First-principles data

Within DFT (PBEsol), a neutral Se vacancy (site 2 of 4) in Pb6SSe4Te (P1) (36-atom cell, from the pure elements) (remark: doubtful: it relaxed to a cell whose proportions differ from the given one's by over 8%) is found to have an E_f of 2.22 eV.
Within MACE-MPA-0 (machine-learned potential), orthorhombic Mg8AuAl2 (Immm) is found to have a lowest zone-center optical phonon frequency (negative if imaginary) of 36.22 1/cm.
Within DFT (PBEsol), ilmenite CdSnO3 (R-3) is found to have a B0 of 145 GPa. Experimentally, CdSnO3 (phase not stated) has a bulk modulus of 185 GPa.
an alpha-RuP4(010) slab (11.6 Å film) was studied in DFT (LDA), where its electron affinity χ equals 5.19 eV.
A neutral Pb vacancy (site 1 of 8) in Pb8S5Se3 (Pm) (32-atom cell, from the pure elements) was studied in hybrid DFT (HSE06) (remark: doubtful: it includes the strain energy of another functional's geometry), where its E_f equals 2.70 eV.
Within DFT (r2SCAN), monoclinic CoCr2Te4 (C2/m) is found to have a minimum atomic pair distance r_min of 2.700 Å.
a trigonal CoAu2AgIn(11-20) slab (P3m1) (4.3 Å film) was studied in hybrid DFT (HSE06) (remark: doubtful: the cells may differ in a second way, such as a distortion that only some of them made, so their differences needn't come from the stated change), where its E_vac − EF equals 4.13 eV.
A neutral Nb-on-vanadium antisite in hexagonal TaNb2VN4 (P-6m2) (32-atom cell, from the pure elements) was studied in r2SCAN+rVV10, where its E_f equals -0.25 eV.
Within TASK, an orthorhombic AuSn(010) slab (Pnma) (10.7 Å film) is found to have an E_vac − EF of 4.15 eV.
Within hybrid DFT (HSE06), a neutral Ga-on-Au antisite (5-fold site) in tetragonal Ba2Au3InGa4 (P-4m2) (30-atom cell, from the pure elements) (remark: doubtful: it includes the strain energy of another functional's geometry) is found to have an E_f of 0.25 eV.
A Cl-for-F substitution (site 4 of 6) in triclinic BaBi2F12 (P-1) (1 in 24) was studied in r2SCAN+D3(BJ), where its a equals 5.067 Å, its lattice parameter b equals 5.015 Å, its unit-cell edge length c equals 9.466 Å, its mean distance between the dopant and the closest atom equals 2.359 Å and its atomic volume change ΔΩ/Ω0 equals 6.898 %.
The (110) surface of Mg4ZnIn5 (P4/mmm) (4.5 Å film) was studied in DFT (LDA) (remark: doubtful: it includes the strain energy of another functional's geometry), where its surface energy per unit area equals 0.72 J/m^2.